Calculated properties

We ran ωB97M-V//ωB97X-D3(BJ) on the gas-phase dissociation CMe4 → CH2tBu + H (parent molecule: neopentane) (remark: not checked against measurements) and found that its D_0 is 4.35 eV.
When a surface Zr atom (bonded to 6 O, and to N of the adsorbate; 1.5 Å below the adsorbate-free surface's top heavy atom; one of 2 alike) beside the adsorbed product of the step O-H* + Hf(NMe2)4 → O-Hf(NMe2)3* + HNMe2 on hydroxylated (-111) surface of monoclinic ZrO2 with 4.5 bridging OH groups per nm² (areal coverage of 0.75 per square nanometer) is calculated with r2SCAN+rVV10 (remark: the product may have lower forms), the shortest Zr–O bond length is 2.08 Å, the longest Zr–O bond length is 2.31 Å and the Zr–N bond length to the adsorbate is 2.43 Å.
When the gas-phase dissociative electron attachment e⁻ + GaEtCl2 → GaCl2⁻ + C2H5 is calculated with ωB97M-V//ωB97X-D3(BJ) (remark: not checked against measurements), the reaction threshold energy from thermochemistry at 0 K is -0.09 eV.
We ran transition-state theory on r2SCAN+rVV10 on the reaction OH* + BuSH → SBu* + H2O (BuSH = butanethiol) on (0001)-oriented wurtzite ZnO with a hydroxyl-terminated surface carrying 5.6 bridged OH groups/nm² (lateral cell area 1.08 nm², under 10 Pa of gas) (remark: this method missed its lab check on sticking probabilities; an upper limit; includes a rearrangement of the surface; no saddle was found; the polar slab has an unscreened field; with estimated vibrations) and found that its log10(net TOF / s⁻¹) at 150 °C, without competing reactions is 4.4, its log10(net TOF / s⁻¹) at 250 °C, without competing reactions is 4.4, its log10(net TOF / s⁻¹) at 350 °C, without competing reactions is 4.3 and its log10(net TOF / s⁻¹) at 450 °C, without competing reactions is 4.3.
We ran ωB97M(2)//PBE0-D3(BJ) on the gas-phase reaction Ti(vinyl)Cl3 → TiCl3 + vinyl (remark: not checked against measurements) and found that its bond dissociation enthalpy at 298 K is 254.5 kJ/mol.
When the decomposition of chemisorbed or physisorbed AlF3 to surface-bound AlF2 and F on Al/Co-terminated CoAl(110) is calculated with rev-vdW-DF2 (remark: this method puts whole depositions too far uphill), the reaction energy with each species adsorbed separately is 0.54 eV.
We ran r2SCAN on HSE06 geometries on C on O's site in α-Al2O3 (R-3c) (charge -1, spin 1/2, about C2 symmetry, nucleus: O with 4 Al at 1.80 to 2.09 Å, 2.64 Å from the atom with the most spin, mean of 2 alike) (remark: the sign means little, as η is near 1) and found that its oxygen-17 quadrupole coupling constant (QCC) is -1.86 MHz.
When 1,3-dimethylimidazol-2-ylidene adsorbed on W(110), with half a layer of O in threefold hollows (2×1) (coverage 0.88 per nm², intact) is calculated with vdW-DF2, the shortest bond from adsorbate C to surface W is 2.39 Å.
When SiCl2/Cu(111), clean surface (undissociated, 1.14 molecules/nm²) is calculated with rev-vdW-DF2 (remark: at best metastable, as a reacted form is lower in r2SCAN+rVV10), the shortest bond from adsorbate Si to surface Cu is 2.29 Å.
We ran LAK on hexagonal Laves phase Cr2Ta (r2SCAN-relaxed structure) and found that its a-axis ρ₀λ figure of merit in the constant-mean-free-path approximation is 15.4 ×10⁻¹⁶ Ω m², its product of bulk resistivity and electron mean free path for current along c, with constant mean free path is 10.4 ×10⁻¹⁶ Ω m² and its ρλ (constant λ, from direction-averaged σ) is 13.3 ×10⁻¹⁶ Ω m².
We ran PBEsol on r2SCAN geometries on vacancy-assisted Ni migration in tungsten disilicide (I4/mmm, #139) (replacing silicon, with a silicon-site vacancy as its partner) (remark: not checked against measurements; a lower, disordered structure isn't counted; activation energies built on it missed their lab check) and found that its migration barrier within the (001) plane is 0.55 eV, its upper limit on the migration energy for diffusion in all three dimensions is 2.36 eV and its energy of the highest solute–vacancy exchange transition state above the lowest-energy solute–vacancy pair is 0.55 eV.
We ran r2SCAN+rVV10 on polar orthorhombic Hf0.5Zr0.5O2 with Ce substituting for 6.25% of the cations (+1% biaxial strain relative to the polar phase's (001) plane, lowest-energy orientation for this phase, one Hf15Zr15Ce2O64 SQS cell) (remark: not checked against measurements) and found that its minimum pseudocubic lattice parameter is 5.039 Å, its middle pseudocubic lattice parameter is 5.117 Å and its longest cell edge in the pseudocubic setting is 5.323 Å.
When the etch step H2O2(g) → H2O (near the surface, with no covalent bond to it) + O (on its neighbour Si and the site's own Si), with the surface's Si-Si (the named bond) parted (the first reaction of H2O2 near the Si-Si back bond of (*Si)2SiF2; once the site has reacted with 1 HF) on Si(100)-(2×1):H with one H on each dimer atom (in-plane supercell area: 1.18 nm2) is calculated with transition-state theory on r2SCAN+rVV10 (remark: this method missed its lab check on barriers; another bond may react more easily), the log10 r (r in s⁻¹ per free site) from the gas phase at 1 Torr, 25 °C is -0.4, the log10 r (r in s⁻¹ per free site) from the gas phase at 1 Torr, 250 °C is 0.6, the log10 r (r in s⁻¹ per free site) from the gas phase at 1 Torr, 600 °C is 1.4, the log10 of the first-order rate constant in s⁻¹ for reaction of the adsorbed reactant at 25 °C is 4.9, the log10 of the first-order rate constant in s⁻¹ for reaction of the adsorbed reactant at 250 °C is 7.9 and the log10 of the first-order rate constant in s⁻¹ for reaction of the adsorbed reactant at 600 °C is 9.6.
We ran rev-vdW-DF2 on the Langmuir–Hinshelwood step cyclo[C(C(CH)(CH3))CHCHC(CH3)(O)CHCH](a) + O(a) → cyclo[C(C(CH)(CH3))CCHC(CH3)(O)CHCH](a) + OH(a) over Ru(10-11) and found that its stretched C-H bond length in the TS geometry (bond breaking) is 1.51 Å, its length of the forming H-O bond in the transition state is 1.22 Å, its magnitude of the imaginary frequency at the transition state in the rigid-slab approximation is 1521 1/cm, its Bader charge on the adsorbate in the transition state (net) is -2.02 e and its ZPVE correction to the forward barrier height is -0.14 eV.
We ran PBEsol on HSE06 geometries on the point defect Zn_{In} in IGZO (P2/m, #10) (Ga and Zn ordered in rows, charge 0, spin 1/2, on the In site with 6 O at a mean 2.19 Å, about C2h symmetry, nucleus: Zn with 4 O at 1.97 to 2.00 Å, 2.0 Å from the atom with the most spin, mean of 4 alike) and found that its zinc-67 nuclear quadrupole coupling constant (NQCC) is 6.46 MHz and its Voronoi spin population of the atom is 0.016 electrons.
We ran HSE06 on Ag on Hf's site in HfO2 (Pca21) and found that its full width at half maximum of the emission band at room temperature for electron capture at charge -2 is 0.69 eV.
When missing O atom near the interface of an Al2O3 film on GaN(0001) (interface 1 between GaN (Ga face, (0001)) and amorphous Al2O3, 3.1 Å into the Al2O3, 3 Al nearest neighbours) is calculated with r²SCAN (remark: one site in one model; shallow levels aren't counted; a lower structure may be missing), the q(EF = E_VBM), GaN is 2 e and the stable charge q at the GaN conduction-band edge Fermi level position is 0.00 e.
When transfer of the CH3NC(CH3)NCH2 ligand from adsorbed Ir(CH3NC(CH3)NCH2) to the Ir(111) surface, giving Ir* and CH3NC(CH3)NCH2* is calculated with optB88-vdW//rev-vdW-DF2 (remark: this method puts whole depositions too far uphill), the reaction energy with each species adsorbed separately is 0.15 eV.
We ran r2SCAN+rVV10 on SiMe3(NHSiMe3) adsorbed on bare β-Mo2N(001) (coverage 0.69 per nm², intact) (remark: the surface is metastable, as it has a lower form; at best metastable, as a reacted form is lower in r2SCAN+rVV10) and found that its E_def(surface) is 0.17 eV, its adsorbate deformation energy is 0.59 eV, its interaction energy of adsorbate and substrate frozen in their adsorbed geometries is -2.08 eV and its nonlocal dispersion contribution to the adsorption energy is -0.90 eV.
When SiH2I* on the Ni-terminated δ-Ni2Si(100) surface (axes b < a < c) is calculated with optB88-vdW//rev-vdW-DF2 (remark: the same calculation in rev-vdW-DF2 missed its lab check; a pose with a barely broken bond is lower; some starts fell apart, so it may be short-lived), the formation energy (gas-phase references: SiH4, HI, H2) is -2.78 eV.
When the gas-phase dissociation SiMe2(vinyl) → SiMe(vinyl) + CH3 is calculated with ωB97M-V//ωB97X-D3(BJ) (remark: not checked against measurements), the D_0 is 2.52 eV.
When monoclinic (P21/c) ZrO2 with Gd on 3.12% of the cation sites, Sc on 3.12% of the cation sites and compensating vacancies on 1.56% of the O sites (stress-free, one quasi-random Zr30GdScO63 cell) is calculated with r2SCAN+rVV10 (remark: not checked against measurements), the energy difference from the polar Pca2_1 phase, E − E(Pca2_1) is -29.9 meV per formula unit.
We ran r²SCAN on WC (P-6m2) (WC-type structure, in shear on (0001) along [1-100], other stresses relaxed) and found that its true shear stress at a shear strain of 15.6% is 36.5 GPa, its true shear stress at a shear strain of 17.5% is 35.5 GPa and its true shear stress at a shear strain of 21% is 32.1 GPa.
We ran r²SCAN on Al_{Ga}-H_{i} in wurtzite gallium nitride (P6_3mc, #186) (charge -1, Cs symmetry, local vibrational mode: the 2nd highest of 6) and found that its KE(defect H)/KE(mode) is 0.96 and its vibration angle of the defect's H atom with respect to the c-axis is 88 deg.
We ran r²SCAN on C substituting for Si at the Σ5 (210)[001] symmetric tilt grain boundary in fluorite NiSi2 (Si-site substitution, d = 1.4 Å from the GB plane, GB area per solute 1.30 nm²) (remark: not checked against measurements; the solute relaxes over 1 Å off that site) and found that its segregation energy E_seg (zero: solute substituting in bulk NiSi2, negative: bound) is -1.56 eV.
We ran harmonic transition-state theory on RPBE//rev-vdW-DF2 on the reaction Ti(NH)Br4* → TiBr4* + NH* on N/Ti-terminated TiN(100) and found that its log10 of the forward rate constant in s⁻¹ at 200 °C is -10.5, its log10 of the forward rate constant in s⁻¹ at 300 °C is -6.4, its log10 of the forward rate constant in s⁻¹ at 400 °C is -3.6 and its log10 of the reverse rate constant in s⁻¹ at 300 °C, per site at unit coverages is -3.6.
We ran rev-vdW-DF2 on the reaction Al(CH3CH(CH2)CH3)Cl* → AlCl* + CH3CH(CH2)CH3* on Al-terminated θ-CuAl2(001) and found that its stretched Al-C bond length in the TS geometry (bond breaking) is 2.90 Å, its magnitude of the imaginary frequency at the transition state in the rigid-slab approximation is 83 1/cm and its ZPVE correction to the forward barrier height is -0.02 eV.
When a single gas-phase pair of neutral V and Zn atoms (energetically lowest electronic state obtained) is calculated with scalar-relativistic r2SCAN, the highest occupied molecular orbital (HOMO) energy at r = 2 Å is -3.79 eV, the highest occupied molecular orbital (HOMO) energy at r = 2.2 Å is -3.77 eV and the highest occupied molecular orbital (HOMO) energy at r = 2.4 Å is -3.66 eV.
We ran r2SCAN-D4/SMD//B3LYP-D4 with no outer waters on the aqueous equilibrium [Co(H2O)6]²⁺ + CO3²⁻ ⇌ [Co(CO3)(H2O)4] + 2 H2O (ligand, in any protonation state: carbonate) (remark: the same calculation in ωB97M-V/SMD missed its lab check; the method's mean absolute error on like measurements is 8.8 log units) and found that its log10 of the stability constant at 25 °C is 17.9.
When a Se vacancy with added H near the interface of amorphous HfO2 on monolayer WSe2 (interface 1, 1.6 Å deep in the monolayer WSe2) is calculated with HSE06+D3(BJ) (remark: one site in one model; this method missed its lab check), the isotropic part of the 183W hyperfine tensor at the atom with the largest spin, charge state -2 is -43.1 MHz.
We ran PW6B95-D3(BJ)//ωB97X-D3(BJ) on gaseous MoBr3Cl (remark: the singlet is spin-contaminated, so the true gap may be twice this) and found that its S–T gap (E_singlet − E_triplet) is 31.8 kJ/mol.
When Co(NO)⁺ formation via neutral loss of CO from Co(CO)(NO)⁺ in the gas phase is calculated with ωB97M-V//ωB97X-D3(BJ) (remark: not checked against measurements; unsure, as CCSD(T) disagrees; spin-contaminated), the dissociation energy at 0 K is 1.54 eV.